Calculated properties

Calculations on Sn_Sb in orthorhombic Ag3SbTe4 (Pmn2_1) (1 in every 4 substituted) with hybrid DFT (HSE06) yield a theoretical widest gap in the density of states around EF of 0.549 eV and a theoretical E_LUMO − E_HOMO of 0.000 eV. Calculations on monoclinic AgBa2In2 (C2/m) with DFT-PBEsol yield a density of states N(E) averaged over approximately EF ± 0.4 eV of 0.590 states/eV per atom.